First-principles data

Task: estimate the hybrid DFT (HSE06) result for an O vacancy near the interface of Al2O3 on 4H-SiC(0001) (0.5 Å into the amorphous Al2O3 from interface 2, the C face, (000-1), of 4H-SiC against Al2O3, at a site bonded to 1 Al + 1 C, Fermi level at the VBM of 4H-SiC, against O2 molecules) (remark: one site in one model; a lower structure may be missing; not checked against measurements).
Answer: formation energy of the defect with charge q = +2 2.82 eV

Q: What does optB88-vdW//rev-vdW-DF2 give for CHNH2 adsorbed on Si-terminated NiSi2(111) (remark: the same calculation in rev-vdW-DF2 missed its lab check)?
A: The formation energy E_f with respect to gaseous CH4, NH3 and H2 is 1.45 eV.

Task: estimate the RPBE//rev-vdW-DF2 result for CH2CN adsorbed on Ni(111) (remark: the same calculation in rev-vdW-DF2 missed its lab check).
Answer: formation energy E_f with respect to gaseous CH4, NH3 and H2 3.87 eV

Task: estimate the r2SCAN+rVV10//rev-vdW-DF2 result for CH3C(CH)CH3 adsorbed on Ru(10-11) (remark: the same calculation in rev-vdW-DF2 missed its lab check).
Answer: formation energy relative to CH4(g) and H2(g) 2.14 eV

Task: estimate the rev-vdW-DF2 result for AlH2Cp adsorbed on Al/Sc-terminated Al3Sc(111) (remark: this method missed its lab check; some starts fell apart, so it may be short-lived).
Answer: formation energy (against AlH2Cp(g)) -1.75 eV and formation energy, ΔE_form, using solid Al, CH4 gas and H2 gas as references 4.84 eV

Task: estimate the optB88-vdW//rev-vdW-DF2 result for atomic H adsorbed on Si-terminated ZrSi2(021) (axes c < a < b) (remark: the same calculation in rev-vdW-DF2 missed its lab check).
Answer: formation energy E_f with respect to gaseous H2 -0.54 eV

Q: What does HISS give for self-trapped holes (a peroxide at charge +2) in amorphous InGaZnO4 of low density (5.24 g/cm³) (on atoms within a few Å of an O site at the top of the valence band, originally bonded to Ga at 1.88 Å, Zn at 1.90 Å, In at 2.06 Å, Fermi level at the conduction band minimum, against the perfect film) (remark: a learned potential made the glass; not checked against measurements, and a related check on crystals missed; one site in one model)?
A: The formation energy at charge +2 is 3.98 eV.

Task: estimate the DFT (r2SCAN) result for N on O's site in amorphous In-Zn oxide (In:Zn = 5:1) (at an O site originally bonded to In at 2.09 Å, In at 2.14 Å, In at 2.19 Å, Fermi level at the conduction band minimum, against ½N2 and ½O2) (remark: a learned potential made the glass; not checked against measurements, and a related check on crystals missed; one site in one model).
Answer: formation energy at charge +1 4.52 eV and formation energy at charge -1 4.92 eV

Task: estimate the rev-vdW-DF2 result for CH2C(O)CHC(CH)O adsorbed on N-precovered Rh(111) with 4.0 N atoms per nm² (supercell area of 1.01 nm²) (remark: this method missed its lab check on clean surfaces).
Answer: formation energy E_f with respect to gaseous CH4, H2O and H2 6.00 eV and adsorption energy relative to that on the clean surface (positive = destabilized) 0.46 eV

Q: What does optB88-vdW//rev-vdW-DF2 give for TiF adsorbed on Si-terminated C49-TiSi2(021) (axes a < c < b) (remark: the same calculation in rev-vdW-DF2 missed its lab check)?
A: The formation energy, ΔE_form, using solid Ti, HF gas and H2 gas as references is -2.74 eV.

Q: What does r2SCAN+rVV10//rev-vdW-DF2 give for Mo((CH3)3CN)2(CH3NCH2)(N(CH3)2) adsorbed on Mo(321) (remark: the same calculation in rev-vdW-DF2 missed its lab check; some starts fell apart, so it may be short-lived)?
A: The formation energy relative to Mo(s), CH4(g), NH3(g) and H2(g) is 5.94 eV.

Q: What does hybrid DFT (HSE06) give for interstitial-type O defect near the boundary of non-crystalline Al2O3 on non-crystalline InGaZnO4 (5.3 Å into the amorphous InGaZnO4 from interface 2, bonded to 1 Ga + 1 O + 1 Zn at charge +2, bonded to 1 Ga + 2 In at charge -2, Fermi level at the VBM of amorphous InGaZnO4, against O2 molecules) (remark: one site in one model; not converged with the cell's size; its depth differs with its charge; not checked against measurements)?
A: The formation energy of the defect with charge q = -2 is 4.93 eV.

Task: estimate the rev-vdW-DF2 result for SiOC(CH3)(CHC(CH3)(O)) adsorbed on Si-terminated MnP-type RhSi(011) (axes b < a < c) (remark: this method missed its lab check).
Answer: formation energy referenced to gas-phase CH4, H2O, SiH4 and H2 2.94 eV

Task: estimate the hybrid DFT (HSE06) result for F-doped amorphous Ga-Zn-O (one F_O, Ga:Zn = 5:1) (site: O, original coordination: 3 Ga (1.84, 1.92, 1.96 Å), Fermi level: CBM, reference states: ½F2 and ½O2) (remark: a learned potential made the glass; not checked against measurements; one site in one model).
Answer: formation energy at charge +1 0.12 eV and formation energy at charge -1 0.99 eV

Q: What does r2SCAN+rVV10//rev-vdW-DF2 give for TaH2(NH3)Cp2 adsorbed on N-terminated ε-TaN(10-11) (remark: the same calculation in rev-vdW-DF2 missed its lab check)?
A: The formation energy relative to Ta(s), CH4(g), NH3(g) and H2(g) is 7.62 eV.

Q: What does r2SCAN+rVV10//rev-vdW-DF2 give for Ti(CH3)Cl2* on Al-terminated Al3Ti(110) (remark: the same calculation in rev-vdW-DF2 missed its lab check; may include the slab's own magnetism)?
A: The formation energy relative to Ti(s), CH4(g), HCl(g) and H2(g) is -3.73 eV.

Task: estimate the r2SCAN+rVV10//rev-vdW-DF2 result for CH2NCH/HfN(100) with mixed Hf/N termination (remark: the same calculation in rev-vdW-DF2 missed its lab check; the program warned about an electronic state).
Answer: formation energy E_f with respect to gaseous CH4, NH3 and H2 2.63 eV

Q: What does rev-vdW-DF2 give for CCF2 adsorbed on Ir(111) (remark: this method missed its lab check)?
A: The formation energy E_f with respect to gaseous CH4, HF and H2 is 2.97 eV.

Task: estimate the RPBE//rev-vdW-DF2 result for CHCHC adsorbed on Ru/Si-terminated CsCl-type RuSi(110) (remark: the same calculation in rev-vdW-DF2 missed its lab check).
Answer: formation energy relative to CH4(g) and H2(g) 4.93 eV

Task: estimate the optB88-vdW//rev-vdW-DF2 result for ring-C6 adsorbed on Al-terminated Al3Ta(110) (ring-C6: a ring of bare carbon atoms) (remark: the same calculation in rev-vdW-DF2 missed its lab check).
Answer: formation energy relative to CH4(g) and H2(g) 11.64 eV

Q: What does hybrid DFT (HSE06) give for the nitrogen-on-oxygen substitutional defect in amorphous indium-gallium-zinc oxide (In:Ga:Zn molar ratio of 1:2:1) (O site, original bond lengths Ga–O 1.88 Å, Zn–O 2.03 and 2.12 Å, In–O 2.32 Å, E_F at the CBM, referenced to ½N2 and ½O2) (remark: a learned potential made the glass; not checked against measurements, and a related check on crystals missed; one site in one model)?
A: The formation energy at charge +1 is 5.98 eV and the formation energy at charge -1 is 3.17 eV.

Task: estimate the rev-vdW-DF2 result for CH3C(CH2)N* on Si-terminated Mo3Si(110) (remark: this method missed its lab check).
Answer: formation energy E_f with respect to gaseous CH4, NH3 and H2 2.09 eV

Q: What does rev-vdW-DF2 give for the Mo(NH3)(CO)4 adsorbate on the mixed molybdenum/nitrogen termination of beta-Mo2N(001) (remark: this method missed its lab check)?
A: The formation energy (reference states: Mo(s), CH4(g), H2O(g), NH3(g), H2(g)) is 3.43 eV.

Q: What does optB88-vdW//rev-vdW-DF2 give for cyclo[CH2CHCHCHCH2CHCHCH] adsorbed on the Al-terminated (001) surface of θ-CuAl2 (remark: the same calculation in rev-vdW-DF2 missed its lab check)?
A: The formation energy relative to CH4(g) and H2(g) is 7.36 eV.

Task: estimate the rev-vdW-DF2 result for Co(Me-amd) adsorbed on Co(0001) (Me-amd: N,N'-dimethylacetamidinate) (remark: this method missed its lab check).
Answer: formation energy relative to Co(s), CH4(g), NH3(g) and H2(g) 4.17 eV

Q: What does rev-vdW-DF2 give for Al(N(CH3)2)3Br(ads) on aluminum-terminated γ-TiAl(110) (remark: this method missed its lab check)?
A: The formation energy (reference states: Al(s), HBr(g), CH4(g), NH3(g), H2(g)) is 0.83 eV.

Task: estimate the r2SCAN+rVV10//rev-vdW-DF2 result for Ta(CH3C(CH2)(CH3)N)(N(CH3)2)3 adsorbed on Si-terminated TaSi2(10-12) (remark: the same calculation in rev-vdW-DF2 missed its lab check).
Answer: formation energy relative to Ta(s), CH4(g), NH3(g) and H2(g) 6.29 eV

Q: What does optB88-vdW//rev-vdW-DF2 give for CH2C(C)O* on Pt(111) (remark: the same calculation in rev-vdW-DF2 missed its lab check)?
A: The formation energy E_f with respect to gaseous CH4, H2O and H2 is 3.84 eV.

Task: estimate the rev-vdW-DF2 result for AlCpCl adsorbed on Al/Ir-terminated IrAl(110) (remark: this method missed its lab check).
Answer: formation energy relative to Al(s), CH4(g), HCl(g) and H2(g) 1.56 eV

Q: What does DD-PBE0 give for the nitrogen-on-oxygen substitutional defect in amorphous indium-gallium-zinc oxide (In:Ga:Zn molar ratio of 1:1:4) (threefold O site in the pristine host with Ga at 1.82 Å and Zn at 1.90 and 1.94 Å, E_F = E_C, ½N2 and ½O2 as references) (remark: a learned potential made the glass; not checked against measurements, and a related check on crystals missed; a single hole may be bound too weakly; one site in one model)?
A: The formation energy at charge 0 is 4.52 eV.

Task: estimate the rev-vdW-DF2 result for SiCl2OC(CH3)(CHC(CH3)(O)) adsorbed on Ni/Si-terminated NiSi(010) (axes b < a < c) (remark: this method missed its lab check).
Answer: formation energy w.r.t. CH4(g), H2O(g), SiH4(g), HCl(g) and H2(g) 0.37 eV

Q: What does rev-vdW-DF2 give for CCH2CH2CH(O)CHC* on W(110) (remark: this method missed its lab check)?
A: The formation energy E_f with respect to gaseous CH4, H2O and H2 is 2.98 eV.